Computed values

Crystal  Symmetry  System  Theory  Remark  Result
Mo$_{5}$Ag$_{2}$  I4/mmm  silver-site indium (In$_{Ag}$), 1 out of 10  r2SCAN meta-GGA  doubtful: the cells may differ in a second way, such as a distortion that only some of them made, so their differences needn't come from the stated change  density of states within about 0.4 eV of the Fermi level 0.676 states/eV per atom
GeSi$_{12}$C  R3m  germanium-site gallium (Ga$_{Ge}$), 1 out of 4  r2SCAN+SOC  -  density of states within about 0.4 eV of the Fermi level 0.076 states/eV per atom
ZrI2Cl  Ama2  Ta substituting for Zr, 1 in 8  optB86b-vdW  doubtful  density of states within about 0.4 eV of the Fermi level 0.586 states/eV per atom
HfZrTi$_{2}$As$_{2}$  I4mm  neutral titanium antisite on the zirconium site (Ti$_{Zr}$), 30-atom supercell  SOGGA11  -  density of states within about 0.4 eV of the Fermi level 0.603 states/eV per atom
MnPdCu$_{4}$  F-43m  manganese-site rhenium (Re$_{Mn}$), 1 out of 4  r2SCAN meta-GGA  -  density of states within about 0.4 eV of the Fermi level 0.450 states/eV per atom; spin polarisation near the Fermi level -13.87 %; net spin moment of the cell 13.58 μB; largest spin moment on one atom 4.291 μB
Sr3CaAu8Al4  Imm2  -  DFT-LDA  -  density of states within about 0.4 eV of the Fermi level 0.443 states/eV per atom
L12 UPb$_{3}$  -  lead-site germanium (Ge$_{Pb}$), 1 out of 24  HSE06 hybrid DFT  not the ground state  density of states within about 0.4 eV of the Fermi level 0.498 states/eV per atom; spin polarisation near the Fermi level 7.49 %; net spin moment of the cell 23.1 μB; largest spin moment on one atom 2.707 μB
CaMg$_{2}$Rh  Pnma  magnesium-site manganese (Mn$_{Mg}$), 1 out of 16  HSE06 hybrid DFT  -  density of states within about 0.4 eV of the Fermi level 0.397 states/eV per atom; spin polarisation near the Fermi level -1.60 %; net spin moment of the cell 4.545 μB; largest spin moment on one atom 4.364 μB